Task: estimate the hybrid DFT (HSE06) result for AlInN2 (P-4m2) (remark: doubtful: it includes the strain energy of another functional's geometry).
Answer: mixing energy relative to AlN and InN in the F-43m structure 64.31 meV per atom

Q: What does hybrid DFT (HSE06) give for cubic ordered Al$_{0.25}$In$_{0.75}$N (#215) (remark: doubtful: it includes the strain energy of another functional's geometry)?
A: The mixing energy relative to AlN and InN in the F-43m structure is 40.35 meV per atom.

Q: What does RPA@r²SCAN give for cubic ordered Al$_{0.75}$In$_{0.25}$N (#215)?
A: The mixing energy relative to AlN and InN in the F-43m structure is 56.96 meV per atom.